According to r2SCAN + T-matrix and Boltzmann transport, a K dopant on a Ga site (K(Ga)) in beta-gallium oxide (C2/m) (octahedral Ga position, defect charge -2, N_defect = 1 x 10^20 cm^-3, carrier scattering of phonons omitted) (remark: this method missed its lab check on dopants that give free carriers; the longest shear waves are probably too slow) has an average defect scattering rate of 1 THz phonons from mass contrast alone of 0.015 ns⁻¹.
At the HSE06 (partly with r2SCAN force constants) + T-matrix and Boltzmann transport level, a La dopant on an In site (La(In)) in c-indium oxide (C2 site of the In sublattice, net charge +2, 1x10^20 defects per cm^3, ignoring scattering by free electrons and holes) (remark: the same calculation in r2SCAN missed its lab check on dopants that give free carriers) shows an average defect scattering rate of 0.5 THz phonons from mass contrast alone of 0.00065 ns⁻¹, an average defect scattering rate of 1 THz phonons from mass contrast alone of 0.011 ns⁻¹, an average defect scattering rate of 1.5 THz phonons from mass contrast alone of 0.062 ns⁻¹, an average defect scattering rate of 2 THz phonons from mass contrast alone of 0.24 ns⁻¹, an average defect scattering rate of 3 THz phonons from mass contrast alone of 2.1 ns⁻¹ and an average defect scattering rate of 4 THz phonons from mass contrast alone of 4.9 ns⁻¹.
At the PBEsol (partly with r2SCAN force constants) + T-matrix and Boltzmann transport level, a Rh dopant on a Zn site (Rh(Zn)) in zinc oxide (neutral defect with 3 unpaired electrons, concentration 1 × 10²⁰ cm⁻³) (remark: the same calculation in r2SCAN missed its lab check; leaves out scattering by the defect's spin or reorientation; the longest shear waves are probably too slow) shows an average defect scattering rate of 0.5 THz phonons from mass contrast alone of 0.0043 ns⁻¹ and an average defect scattering rate of 1 THz phonons from mass contrast alone of 0.072 ns⁻¹.
At the r2SCAN + T-matrix and Boltzmann transport level, a Fe dopant on a Ga site (Fe(Ga)) in gallium antimonide (defect conc. 1E20/cm3, q = -1, 4 unpaired e⁻, excl. free-carrier scattering) (remark: this method missed its lab check on dopants that give free carriers; leaves out scattering by the defect's spin or reorientation) shows an average defect scattering rate of 0.5 THz phonons from mass contrast alone of 0.00075 ns⁻¹, an average defect scattering rate of 1 THz phonons from mass contrast alone of 0.017 ns⁻¹, an average defect scattering rate of 1.5 THz phonons from mass contrast alone of 0.27 ns⁻¹, an average defect scattering rate of 2 THz phonons from mass contrast alone of 1.0 ns⁻¹ and an average defect scattering rate of 3 THz phonons from mass contrast alone of 0.11 ns⁻¹.